dried amorphous SiO2, with strained, exposed Si and 1.4 free OH per nm², surface O atom (bonded to H and Si; donating an H bond to O; 0.8 Å below the adsorbate-free surface's top heavy atom) beside reacted tBuCOOH (split into C5H9O2 (on Si) and H (on O)), coverage 0.69 per nm²; HSE06 ΔSCF on r2SCAN+rVV10 geometries (remark: its lab check passed, but had no case like this; one small patch, and a learned potential made the glass; the surface is metastable, as it has a lower form; other products may be lower); O 1s binding energy (referenced to the vacuum level of the adsorbate-free surface, calibrated to one measured line) 537.99 eV; XPS chemical shift of O 1s from the substrate component -0.17 eV